DFT results

tetragonal ordered Sc<sub>0.5</sub>Al<sub>0.5</sub>N in P4/mmm, #123 by MACE-MPA-0 (machine-learned potential) -> bulk modulus B 225 GPa
PtNiCu2 in Pmm2 by EAM (force field) -> bulk modulus B 170 GPa
GaAl4N5 in R3m by SevenNet-0+D3(BJ) (machine-learned potential) -> bulk modulus B 204 GPa
tetragonal YSc<sub>2</sub>N<sub>3</sub> in I4/mmm, #139 by r2SCAN meta-GGA -> bulk modulus B 190 GPa
tetragonal ordered Si<sub>2.5</sub>Ge<sub>0.5</sub>N<sub>4</sub> in I-4, #82 by DFT (PBEsol) -> bulk modulus B 250 GPa
trigonal ordered Sn<sub>0.5</sub>Si<sub>0.5</sub>C in P3m1, #156 by PET-OMAD-S (machine-learned potential) -> bulk modulus B 163 GPa
monoclinic AgAl<sub>5</sub> in P2/m, #10 by EAM (force field) -> bulk modulus B 91 GPa
rhombohedral AgSnTeSe in R3m, #160 by MACE-MPA-0 (machine-learned potential) -> bulk modulus B 48 GPa
triclinic ordered ZnSi<sub>0.75</sub>Ge<sub>0.25</sub>N<sub>2</sub> in P1, #1 by PET-MAD-S 1.6 (machine-learned potential) -> bulk modulus B 196 GPa
WMoN2 in Pmm2 by PET-OMat-S (machine-learned potential) -> bulk modulus B 353 GPa
Ca2TiSnO6 in P4/mmm by rigid-ion Morse (force field) -> bulk modulus B 168 GPa
monoclinic ordered AlP<sub>0.25</sub>As<sub>0.75</sub> in Cm, #8 by DFT (PBE) -> bulk modulus B 71 GPa
AgTeSe2 in I4/mmm by MACE-MPA-0 (machine-learned potential) -> bulk modulus B 58 GPa
monoclinic Sc<sub>2</sub>AlN<sub>3</sub> in P2/m, #10 by SevenNet-l3i5 (machine-learned potential) -> bulk modulus B 200 GPa
monoclinic Ba<sub>3</sub>CdGe<sub>4</sub>Si in Cm, #8 by PET-MAD-S 1.6 (machine-learned potential) -> bulk modulus B 44 GPa
monoclinic ordered HgS<sub>0.5</sub>Se<sub>0.25</sub>Te<sub>0.25</sub> in Cm, #8 by Stillinger-Weber (force field) -> bulk modulus B 56 GPa
cubic MgCuIn<sub>4</sub>S<sub>8</sub> in F-43m, #216 by PET-MAD-S 1.6 (machine-learned potential) -> bulk modulus B 72 GPa
orthorhombic ordered Ba<sub>0.5</sub>Sr<sub>0.5</sub>ZnOS in Amm2, #38 by DFT (PBEsol) -> bulk modulus B 71 GPa
L12 Pd<sub>3</sub>Pt by DFT (PBEsol) -> bulk modulus B 227 GPa
CrTiHfN3 in I4mm by MACE-MPA-0 (machine-learned potential) -> bulk modulus B 224 GPa
triclinic ordered PdAs<sub>1.5</sub>P<sub>0.5</sub> in P1, #1 by DFT-LDA -> bulk modulus B 104 GPa
monoclinic Bi<sub>2</sub>InSbS<sub>6</sub> in Cm, #8 by PET-OMat-S+D3(BJ) (machine-learned potential) -> bulk modulus B 30 GPa
orthorhombic Ti<sub>3</sub>CoPd<sub>2</sub>Ge<sub>3</sub> in Amm2, #38 by DFT (PBE) -> bulk modulus B 155 GPa
monoclinic ordered W<sub>0.5</sub>Mo<sub>0.5</sub>Si<sub>2</sub> in C2/m, #12 by SevenNet-l3i5 (machine-learned potential) -> bulk modulus B 212 GPa
tetragonal SnPbF<sub>4</sub> in P4/mmm, #123 by DFT (PBE) -> bulk modulus B 79 GPa
Hg2Zn3SeTe4 in Imm2 by DFT-LDA -> bulk modulus B 54 GPa
trigonal CaZn<sub>2</sub>AsSb in P3m1, #156 by MACE-MPA-0 (machine-learned potential) -> bulk modulus B 48 GPa
Fe3NiB4 in Pm by PET-OMat-S (machine-learned potential) -> bulk modulus B 258 GPa
orthorhombic ordered Al<sub>0.5</sub>In<sub>0.25</sub>Ga<sub>0.25</sub>As<sub>0.5</sub>Sb<sub>0.5</sub> in Pmm2, #25 by DFT (PBEsol) -> bulk modulus B 57 GPa
gallium bismuth aluminum oxide Ga₅BiAl₂O₁₂ in R3, rhombohedral by SevenNet-l3i5 (machine-learned potential) -> bulk modulus B 167 GPa
hexagonal Ca<sub>2</sub>Y<sub>2</sub>CAs<sub>2</sub> in P-6m2, #187 by SevenNet-l3i5 (machine-learned potential) -> bulk modulus B 63 GPa
monoclinic ordered Ta<sub>0.5</sub>Nb<sub>0.5</sub>P in Cm, #8 by PET-OMAD-S (machine-learned potential) -> bulk modulus B 189 GPa